DFT results

Calculations on a substitutional lanthanum impurity at the zinc site (LaZn) in zinc aluminate spinel with a hydrogen-like model (on r²SCAN's band mass) (remark: a hydrogen-like estimate) yield an EC − ED for La (HSE06) of 0.07 eV and a depth of the deepest CTL from the closest band edge (HSE06 hybrid functional) of 0.07 eV.
Calculations on a substitutional lanthanum impurity at the magnesium site (LaMg) in monoclinic TaMgYSrO6 (#7) with the study of a defect in HSE06 (with r²SCAN's lattice and size correction) yield an EC − ED for La (HSE06) of 0.77 eV, a defect acceptor ionization energy EA − EV calculated with HSE06 of 5.25 eV and a depth of the deepest CTL from the closest band edge (HSE06 hybrid functional) of 0.77 eV.
With a hydrogen-like model (on r²SCAN+rVV10's band mass), we obtain for a substitutional lanthanum impurity at the cadmium site (LaCd) in monoclinic cadmium gallium selenide (#7) (remark: a hydrogen-like estimate) an EC − ED for La (HSE06) of 0.03 eV and a depth of the deepest CTL from the closest band edge (HSE06 hybrid functional) of 0.03 eV.